Computed values

crystal & symmetry & system & method & result \\
\hline
BaH$_2$SiP$_4$O$_{14}$ & P$\bar{1}$, triclinic & for T = 600 K & r2SCAN & κ$_{ph}$ with boundary scattering for 100 nm grains 1.9 W/m-K; C$_v$-weighted anharmonic phonon linewidth as % of frequency 5.2 \\
K$_3$Y(BO$_3$)$_2$ & Pnnm, orthorhombic & for T = 300 K & r2SCAN & κ$_{ph}$ with boundary scattering for 100 nm grains 1.2 W/m-K; phonon thermal diffusivity D$_{ph}$ 0.59 mm²/s; C$_v$-weighted anharmonic phonon linewidth as % of frequency 5.3 \\